Calculated properties

1. SrMn(CO3)2 (space group R-3): r2SCAN+U magnetic moment per atom 0.00 Bohr magnetons per atom
2. Be3WN4 (space group I-42m): r2SCAN cell volume per atom 8.9 A^3/atom